Calculated properties

| formula | space group | system | method | remark | result |
|---|---|---|---|---|---|
| Ti2NbSb | - | (110) film, about 10 Å thick (on the ordered crystal's own axes), with Bi for the outermost Sb | DFT-HSE06 | - | WF 4.2 eV |
| La2Au3 | I4/mmm | In substituting for Au (next to 6 Au and 8 La), 1 in 15 | N12 | - | density of states within about 0.4 eV of the Fermi energy 0.729 states/eV per atom |
| (001)-oriented scheelite-type KTcO4 surface | - | film 12.6 angstroms in thickness | DFT (LDA) | - | calculated direct gap Eg,dir 3.353 eV |
| Mg3V2O8 | Cmce, #64 | - | r2SCAN+D3(BJ) | - | ΔEf -2.9 eV/atom |
| MnRhPtAl | F-43m | - | DFT-PBEsol | - | density of states within about 0.2 eV of the Fermi energy 0.500 states/eV per atom; average Fermi velocity 4.431 10⁵ m/s; near-EF spin polarization -15.33 %; maximum spin magnetic moment on a single atom 3.643 Bohr magnetons |
| Mg5Se4Te | I-4m2 | (100) surface, 4.3 Å film | HSE12s | - | electron affinity χ 3.0 eV |
| CrFe3Sb4 | P-3m1 | (10-10) surface, 10.2 Å film | DFT-PBEsol | - | surface energy γ 1.4 J m⁻² |
| Ti3MoAl2 | Cmmm, #65 | - | DFT-PBEsol | - | volume per atom 16 A^3/atom |
| (001)-oriented CaPtP surface | P213, #198 | film 9.3 angstroms in thickness | DFT-PBEsol | - | WF 4.0 eV |
| (001)-oriented Cs2IrOCl5 surface | Cmcm, #63 | film 8.6 angstroms in thickness | DFT-PBEsol | - | surface energy γ 0.1 J m⁻² |
| Mg2Zn4Se3Te3 | Cm, #8 | - | r2SCAN+SOC | - | calculated largest energy gap near the Fermi level 1.589 eV; calculated ε(lowest unoccupied) − ε(highest occupied) 1.589 eV |
| Ir3Rh3TiAl | Fmmm | - | DFT (LDA) | doubtful: it includes the strain energy of another functional's geometry | ΔEf -0.6 eV/atom |
| Sc6HfZrO2 | Cm, #8 | - | optPBE-vdW | - | calculated Eg 0.0 eV |
| SrIn2Bi | - | (100) film, thickness: approx. 10 Å, indexing: ordered cell, substitution: Al for outermost In | TM | - | WF 3.9 eV |
| Ta3W2Mo | Cmmm, #65 | neutral W-site vacancy (site 3 of 3), 36-atom simulation cell, with respect to the elemental phases | DFT-HSE06 | doubtful: it includes the strain energy of another functional's geometry | ΔEf 3.5 eV |
| Ga5PAs3Sb | Cm, #8 | Sn-for-Sb substitution, 1 out of 5 | DFT-r2SCAN | - | energy of substitution 0.9 eV |
| Nb3W2Mo4 | P-3m1, #164 | - | r2SCAN+SOC | - | calculated Eg 0.0 eV |
| ramsdellite TiO2 | Pnma, #62 | Mg-for-Ti substitution, 1 out of 8 | DFT-r2SCAN | - | energy of substitution 6.2 eV |
| (010)-oriented Mg2Cd3STe4 surface | Cm, #8 | film 4.5 angstroms in thickness | DFT-PBEsol | - | electron affinity χ 3.3 eV |
| LaRh6Se8 | R-3, #148 | neutral Se-site vacancy (3-fold site), 30-atom simulation cell, with respect to the elemental phases | DFT-HSE06 | doubtful: it includes the strain energy of another functional's geometry | ΔEf 2.5 eV |
| Y6Bi3TeSe2 | C2/m, #12 | - | DFT-PBEsol | - | density of states within about 0.4 eV of the Fermi energy 0.423 states/eV per atom; VRH shear modulus G 37.70 GPa; Hill-averaged Young's modulus 95.46 GPa; νH 0.266; longitudinal acoustic velocity (polycrystalline average) 4.029 km s⁻¹; vt (polycrystal) 2.274 km s⁻¹ |
| Na2SnBr4 | Cmmm | neutral Br vacancy (4-fold site), 28-atom cell, from the pure elements | DFT-r2SCAN | - | ΔEf 3.0 eV |
| YSc3Ni4 | R-3m, #166 | - | PET-OMat-S (machine-learned potential) | - | frequency of the lowest Γ-point optical mode (negative values denote imaginary frequencies) 91.65 cm-1 |
| K2CuNiF6 | I4/mmm, #139 | Ca-for-K substitution, 1 out of 6 | DFT-PBEsol | - | lattice parameter a 5.662 angstrom; c 8.002 angstrom; average distance from the impurity site to the 12 nearest atoms 2.726 angstrom; lattice volume change on a per-atom basis 0.958 % |